Calculated properties

rearranged form of amorphous HfO2 with F, then modified (added HF: 1.7 per nm²), recoil ejection of HfF5 from the surface, outward-normal kick to the whole HfF5 group incl. shared ligands, 1 Hf-O and 4 F-Hf bonds to the surface, Hf 1.84 Å below the highest atom, 1.19 nm² cell, 0 K by DFT-r2SCAN (remark: a learned potential made the glass) -> Hf–O bond length to the surface before the recoil 1.95 angstrom, pre-kick mean F-Hf bond length to the surface 2.15 angstrom, mean r(Hf-F) in the group before the kick 2.05 angstrom, total Bader charge of the group before recoil -0.95 e, q_Bader of the kicked Hf (before the kick) 2.71 e, mean Bader charge on the bonded Hf neighbors before the kick 2.68 e